Calculated properties

Within GGA-PBEsol, Hf2PdSi2 [Immm] (remark: without LO-TO splitting) is found to have a top zone-centre optical mode of 465 cm^-1.

ZrW2AlC2 [P63/mmc] was studied in PET-OMAD-S (machine-learned potential), where its softest optical mode frequency at q = 0 (negative if unstable) equals 53.70 cm^-1.

Within GGA-PBEsol, KAgCl2 [P-4m2] is found to have a ρ_calc of 3.479 g/cm³, a mean nearest-neighbour distance of 2.724 Å, a unit cell dimension a of 5.144 Å, a c of 3.930 Å and an avg. NN distance at the K site (4 neighbors) of 3.175 Å.

RbKAu2C4 [I4/mmm] was studied in rSCAN, where its hole effective mass (harmonic mean over directions) equals 0.703 m₀.

ZrMoS4 [Pm] was studied in HSE06+D3(BJ), where its formation energy equals -1.22 eV/atom.

BaNi2Al2 [C2/m] (at the lattice parameters of BaNi2Ga2) was studied in PBEsol+DMFT, where its theoretical bandgap equals 0.00 eV.

Within PET-OMAD-S (machine-learned potential), Ti4ZnInO2 [P-6m2] ((10-10) in-plane biaxial strain of +2.4%, no out-of-plane cell relaxation) (remark: without LO-TO splitting) is found to have a top zone-centre optical mode of 487 cm^-1.

VZrCN [I41md] (on the lattice of VNbCN) was studied in GGA-PBEsol, where its density of states N(E) averaged over approximately EF ± 0.2 eV equals 0.541 states/eV per atom.

Within PBEsol+U, Zr2Co2BiSb [P-4m2] (superlattice with a 1 + 1 repeat) is found to have an average volume per atom of 18.3 A^3/atom.

AgHg2InSe4 [Cm] was studied in r²SCAN, where its formation energy equals -0.38 eV/atom.

ZrAuZnSn [Pmmm] was studied in GGA-PBEsol, where its average volume per atom equals 18.5 A^3/atom.

Within GGA-PBEsol, Cu2InBSe4 [I-4] (remark: doubtful) is found to have a static dielectric constant κ of 13.8.